According to DFT-r2SCAN, an O atom (bonded to 1 In and 3 Zn; 3.22 Å from the defect) at an O vacancy holding one H (charge -1; as H on metal; the missing O was bonded to 2 In, 1 Ga and 1 Zn; nearest metals Zn at 1.6 Å, Ga at 2.2 Å, In at 2.4 Å, Ga at 3.1 Å and In at 3.3 Å) in InGaZnO4 with an amorphous structure (remark: such values missed their lab check; a learned potential made the glass; metals trap two of the electrons, and in HSE06 such forms are almost never as stable as charge +1) has a quadrupole coupling C_Q of ¹⁷O of 2.99 MHz and a field-gradient asymmetry η of 0.85.
According to LAK on r2SCAN geometries, an O atom (bonded to 4 Ga; 2.65 Å from the defect) at interstitial H (charge -1; as H on metal; nearest metals Ga at 1.6 Å, Ga at 2.0 Å, Ga at 2.7 Å, Ga at 2.8 Å and Ga at 3.2 Å) in Ga2O3 with an amorphous structure (remark: such values missed their lab check; a learned potential made the glass; usually not the lowest form at this charge; the sign means little, as η is near 1) has a quadrupole coupling C_Q of ¹⁷O of -2.74 MHz.
At the DFT-r2SCAN level, an O atom (bonded to 1 In and 2 Zn; 3.58 Å from the defect) at an O vacancy holding one H (charge -1; as H on metal; the missing O was bonded to 1 In and 3 Zn; nearest metals Zn at 1.8 Å, Zn at 2.1 Å, In at 2.2 Å, Zn at 2.4 Å and Zn at 3.3 Å) in amorphous In-Zn oxide (In:Zn = 1:1) (remark: such values missed their lab check; a learned potential made the glass; it may ionize in a larger cell; metals trap two of the electrons, and in HSE06 such forms are almost never as stable as charge +1) shows a quadrupole coupling C_Q of ¹⁷O of 2.86 MHz and a field-gradient asymmetry η of 0.68.
At the DFT-r2SCAN level, an O atom (bonded to 1 Ga and 3 Zn at 1.89 to 2.19 Å) in amorphous In-Ga-Zn oxide (In:Ga:Zn = 1:1:2) (defect-free, quenched sample 2) (remark: such values missed their lab check; a learned potential made the glass) shows a quadrupole coupling C_Q of ¹⁷O of 2.49 MHz and a field-gradient asymmetry η of 0.36.
According to DFT-r2SCAN, an O atom (bonded to 1 In and 3 Zn; 3.66 Å from the defect) at an O vacancy (charge 0; the missing O was bonded to 4 Zn; nearest metals Zn at 1.7 Å, Zn at 1.8 Å, Zn at 2.0 Å, Zn at 2.1 Å and Zn at 2.8 Å) in amorphous 1:1:4 indium-gallium-zinc oxide (remark: such values missed their lab check; a learned potential made the glass; the sign means little, as η is near 1) has a quadrupole coupling C_Q of ¹⁷O of -1.85 MHz and a field-gradient asymmetry η of 0.92.
At the DFT-r2SCAN level, an O atom (bonded to 1 Ga and 2 Zn; to 2 Ga and 2 Zn without the defect; 2.67 Å from the defect) at an O vacancy holding two H (charge +2; as one H on metal and a hydroxyl; the missing O was bonded to 2 Ga and 2 Zn; nearest metals Ga at 1.8 Å, Zn at 2.2 Å, Ga at 2.3 Å, Zn at 2.5 Å and Ga at 3.2 Å) in a-GaZnO (Ga:Zn = 5:1) (remark: such values missed their lab check; a learned potential made the glass) shows a quadrupole coupling C_Q of ¹⁷O of -4.35 MHz and a field-gradient asymmetry η of 0.88.
According to DFT-r2SCAN, an O atom (bonded to 2 In and 1 Ga at 1.81 to 2.10 Å) in a-InGaO (In:Ga = 1:2) (quenched, defect-free, sample ID 1) (remark: such values missed their lab check; a learned potential made the glass) has a quadrupole coupling C_Q of ¹⁷O of 5.00 MHz and a field-gradient asymmetry η of 0.32.
At the HSE06 on r2SCAN geometries level, an O atom (of a hydroxyl; neighbours Zn at 2.03 Å (which has 4 O), Zn at 2.12 Å (4 O), Zn at 2.13 Å (4 O); H at 0.972 Å; 0.97 Å from the defect) at interstitial H (charge +1; as a hydroxyl; nearest metals Zn at 2.5 Å, Zn at 2.5 Å, Zn at 2.5 Å, Zn at 2.9 Å and Ga at 2.9 Å) in a-GaZnO (Ga:Zn = 1:2) (remark: such values missed their lab check; a learned potential made the glass) shows a quadrupole coupling C_Q of ¹⁷O of -6.16 MHz and a field-gradient asymmetry η of 0.45.
At the DFT-r2SCAN level, an O atom (bonded to 2 Ga and 1 Zn at 1.82 to 2.00 Å) in a-GaZnO (Ga:Zn = 1:1) (quenched, defect-free, sample ID 2) (remark: such values missed their lab check; a learned potential made the glass) shows a quadrupole coupling C_Q of ¹⁷O of 4.72 MHz and a field-gradient asymmetry η of 0.76.
According to HSE06 on r2SCAN geometries, an O atom (bonded to 3 In at 2.03 to 2.20 Å) in amorphous 3:1:2 indium-gallium-zinc oxide (quenched, defect-free, sample ID 6) (remark: such values missed their lab check; a learned potential made the glass) has a quadrupole coupling C_Q of ¹⁷O of 3.16 MHz.
At the r2SCAN with semicore states level, an O atom (bonded to 1 In and 3 Ga at 1.87 to 2.16 Å) in amorphous 1:2:1 indium-gallium-zinc oxide (quenched, defect-free, sample ID 1) (remark: such values missed their lab check; a learned potential made the glass) shows a quadrupole coupling C_Q of ¹⁷O of 2.66 MHz.
At the LAK on r2SCAN geometries level, an O atom (of a hydroxyl; neighbours Ga at 1.97 Å (which has 5 O), Ga at 2.03 Å (5 O); H at 0.976 Å; 0.98 Å from the defect) at interstitial H (charge +1; as a hydroxyl; nearest metals Ga at 2.5 Å, Ga at 2.5 Å, Ga at 2.7 Å, Ga at 2.7 Å and Ga at 2.8 Å) in amorphous 1:4:1 indium-gallium-zinc oxide (remark: such values missed their lab check; a learned potential made the glass) shows a quadrupole coupling C_Q of ¹⁷O of -6.25 MHz and a field-gradient asymmetry η of 0.45.
According to LAK on r2SCAN geometries, an O atom (bonded to 3 In and 1 Zn; 3.35 Å from the defect) at an O vacancy holding one H (charge +1; as H on metal; the missing O was bonded to 1 In, 1 Ga and 2 Zn; nearest metals Zn at 1.8 Å, Zn at 2.1 Å, In at 2.5 Å, Ga at 2.9 Å and Zn at 3.4 Å) in amorphous 4:2:3 indium-gallium-zinc oxide (remark: such values missed their lab check; a learned potential made the glass; the sign means little, as η is near 1) has a quadrupole coupling C_Q of ¹⁷O of 2.10 MHz.
According to HSE06 on r2SCAN geometries, an O atom (bonded to 1 In and 2 Zn; 3.34 Å from the defect) at an O vacancy (charge 0; the missing O was bonded to 1 In, 1 Ga and 1 Zn; nearest metals Ga at 1.5 Å, Zn at 1.6 Å, In at 2.2 Å, Zn at 3.3 Å and Zn at 3.4 Å) in amorphous 2:1:2 indium-gallium-zinc oxide (remark: such values missed their lab check; a learned potential made the glass) has a quadrupole coupling C_Q of ¹⁷O of 3.60 MHz.
At the r2SCAN with semicore states level, an O atom (bonded to 4 In at 2.05 to 2.40 Å) in amorphous In-Zn oxide (In:Zn = 5:1) (defect-free, quenched sample 2) (remark: such values missed their lab check; a learned potential made the glass) shows a quadrupole coupling C_Q of ¹⁷O of -2.41 MHz.
At the LAK on r2SCAN geometries level, an O atom (bonded to 2 Ga and 1 Zn; 2.84 Å from the defect) at an O vacancy holding one H (charge +1; as H on metal; the missing O was bonded to 3 Ga; nearest metals Ga at 1.8 Å, Ga at 2.0 Å, Ga at 2.3 Å, Zn at 3.2 Å and Ga at 3.3 Å) in a-GaZnO (Ga:Zn = 2:1) (remark: such values missed their lab check; a learned potential made the glass) shows a quadrupole coupling C_Q of ¹⁷O of 3.97 MHz.
At the DFT-r2SCAN level, an O atom (bonded to 1 In, 1 Ga and 2 Zn; 2.52 Å from the defect) at interstitial H (charge -1; as a hydroxyl; nearest metals Ga at 2.3 Å, Ga at 2.4 Å, Zn at 2.6 Å, Zn at 2.6 Å and Zn at 2.6 Å) in amorphous 2:1:1 indium-gallium-zinc oxide (remark: such values missed their lab check; a learned potential made the glass; it may ionize in a larger cell; metals trap two of the electrons, and in HSE06 such forms are almost never as stable as charge +1) shows a quadrupole coupling C_Q of ¹⁷O of 2.48 MHz and a field-gradient asymmetry η of 0.78.
According to HSE06 on r2SCAN geometries, an O atom (bonded to 2 In and 2 Zn; 1.91 Å from the defect) at an O vacancy (charge +2; the missing O was bonded to 3 In and 1 Zn; nearest metals Zn at 1.7 Å, In at 2.6 Å, In at 2.7 Å, In at 2.8 Å and Zn at 3.2 Å) in amorphous In-Zn oxide (In:Zn = 1:3) (remark: such values missed their lab check; a learned potential made the glass; includes a lasting rearrangement of the glass) has a quadrupole coupling C_Q of ¹⁷O of 3.81 MHz.
At the r2SCAN with semicore states level, an O atom (bonded to 2 In and 2 Zn at 2.02 to 2.25 Å) in amorphous In-Ga-Zn oxide (In:Ga:Zn = 5:1:6) (defect-free, quenched sample 1) (remark: such values missed their lab check; a learned potential made the glass) shows a quadrupole coupling C_Q of ¹⁷O of -2.23 MHz.
According to DFT-r2SCAN, an O atom (bonded to 3 Ga at 1.86 to 1.93 Å) (the lower in coupling of 2 such) in amorphous In-Ga oxide (In:Ga = 1:5) (defect-free, quenched sample 1) (remark: such values missed their lab check; a learned potential made the glass) has a quadrupole coupling C_Q of ¹⁷O of 5.51 MHz and a field-gradient asymmetry η of 0.23.
At the LAK on r2SCAN geometries level, an O atom (bonded to 3 In and 1 Ga; 3.91 Å from the defect) at interstitial H (charge -1; as H on metal; nearest metals In at 1.8 Å, In at 2.1 Å, In at 2.9 Å, In at 2.9 Å and In at 3.2 Å) in amorphous 10:1:1 indium-gallium-zinc oxide (remark: such values missed their lab check; a learned potential made the glass; usually not the lowest form at this charge) shows a quadrupole coupling C_Q of ¹⁷O of -2.69 MHz.
At the r2SCAN with semicore states level, an O atom (bonded to 1 In, 1 Ga and 1 Zn at 1.84 to 2.14 Å) in amorphous 2:2:1 indium-gallium-zinc oxide (quenched, defect-free, sample ID 5) (remark: such values missed their lab check; a learned potential made the glass) shows a quadrupole coupling C_Q of ¹⁷O of 3.96 MHz.
At the DFT-r2SCAN level, an O atom (bonded to 3 In and 1 Zn; to 2 In and 1 Zn without the defect; 2.65 Å from the defect) at an O vacancy (charge +2; the missing O was bonded to 2 In and 2 Zn; nearest metals In at 2.2 Å, Zn at 2.3 Å, Zn at 2.4 Å, In at 2.6 Å and Zn at 3.4 Å) in a-InZnO (In:Zn = 1:2) (remark: such values missed their lab check; a learned potential made the glass; includes a lasting rearrangement of the glass) shows a quadrupole coupling C_Q of ¹⁷O of -2.33 MHz and a field-gradient asymmetry η of 0.61.
At the DFT-r2SCAN level, an O atom (bonded to 2 In and 1 Ga; 2.67 Å from the defect) at interstitial H (charge +1; as a hydroxyl; nearest metals Ga at 2.4 Å, In at 2.6 Å, In at 2.6 Å, In at 2.9 Å and In at 3.2 Å) in a-InGaO (In:Ga = 1:1) (remark: such values missed their lab check; a learned potential made the glass) shows a quadrupole coupling C_Q of ¹⁷O of 6.29 MHz and a field-gradient asymmetry η of 0.47.
According to LAK on r2SCAN geometries, an O atom (bonded to 2 In, 1 Ga and 1 Zn at 1.98 to 2.27 Å) in amorphous 3:1:1 indium-gallium-zinc oxide (quenched, defect-free, sample ID 2) (remark: such values missed their lab check; a learned potential made the glass) has a quadrupole coupling C_Q of ¹⁷O of 1.93 MHz.
According to HSE06 on r2SCAN geometries, an O atom (of a hydroxyl; neighbours Ga at 1.92 Å (which has 5 O), In at 2.18 Å (5 O); H at 0.980 Å; 0.98 Å from the defect) at interstitial H (charge +1; as a hydroxyl; nearest metals Ga at 2.5 Å, In at 2.6 Å, Zn at 2.7 Å, Ga at 2.9 Å and Ga at 3.3 Å) in amorphous 1:3:2 indium-gallium-zinc oxide (remark: such values missed their lab check; a learned potential made the glass) has a quadrupole coupling C_Q of ¹⁷O of 6.79 MHz and a field-gradient asymmetry η of 0.77.
According to LAK on r2SCAN geometries, an O atom (bonded to 3 In; 3.57 Å from the defect) at an O vacancy holding two H (charge +2; as one H on metal and a hydroxyl; the missing O was bonded to 2 In, 1 Ga and 1 Zn; nearest metals Ga at 1.9 Å, Zn at 2.4 Å, In at 2.7 Å, In at 3.0 Å and In at 3.7 Å) in amorphous 3:2:1 indium-gallium-zinc oxide (remark: such values missed their lab check; a learned potential made the glass) has a quadrupole coupling C_Q of ¹⁷O of 3.96 MHz.
At the LAK on r2SCAN geometries level, an O atom (bonded to 1 Ga and 3 Zn at 1.90 to 2.22 Å) in amorphous 1:3:6 indium-gallium-zinc oxide (quenched, defect-free, sample ID 4) (remark: such values missed their lab check; a learned potential made the glass) shows a quadrupole coupling C_Q of ¹⁷O of -2.53 MHz.
At the HSE06 on r2SCAN geometries level, an O atom (bonded to 3 In; to 4 In without the defect; 3.90 Å from the defect) at an O vacancy (charge +2; the missing O was bonded to 4 In; nearest metals In at 2.1 Å, In at 2.2 Å, In at 2.3 Å, In at 2.7 Å and In at 3.5 Å) in In2O3 with an amorphous structure (remark: such values missed their lab check; a learned potential made the glass; the structure isn't a minimum in HSE06; includes a lasting rearrangement of the glass) shows a quadrupole coupling C_Q of ¹⁷O of -2.19 MHz.
At the LAK on r2SCAN geometries level, an O atom (bonded to 2 In and 2 Zn; to 2 In and 3 Zn without the defect; 2.44 Å from the defect) at an O vacancy (charge +2; the missing O was bonded to 3 In; nearest metals In at 2.1 Å, In at 2.3 Å, In at 2.9 Å, Zn at 2.9 Å and Zn at 3.1 Å) in amorphous In-Zn oxide (In:Zn = 1:5) (remark: such values missed their lab check; a learned potential made the glass; includes a lasting rearrangement of the glass) shows a quadrupole coupling C_Q of ¹⁷O of -1.04 MHz.
According to LAK on r2SCAN geometries, an O atom (bonded to 3 In and 1 Ga; 2.94 Å from the defect) at an O vacancy holding two H (charge +2; as one H on metal and a hydroxyl; the missing O was bonded to 3 In; nearest metals In at 1.8 Å, In at 2.2 Å, In at 2.3 Å, In at 3.7 Å and In at 3.7 Å) in amorphous In-Ga oxide (In:Ga = 3:1) (remark: such values missed their lab check; a learned potential made the glass) has a quadrupole coupling C_Q of ¹⁷O of -2.37 MHz.
According to HSE06 on r2SCAN geometries, an O atom (bonded to 2 In and 1 Ga; 2.87 Å from the defect) at an O vacancy holding two H (charge 0; as two H on metals; the missing O was bonded to 2 In and 1 Zn; nearest metals In at 2.1 Å, In at 2.1 Å, Zn at 2.2 Å, In at 3.2 Å and Zn at 3.2 Å) in amorphous 5:1:3 indium-gallium-zinc oxide (remark: such values missed their lab check; a learned potential made the glass; the sign means little, as η is near 1) has a quadrupole coupling C_Q of ¹⁷O of 4.16 MHz.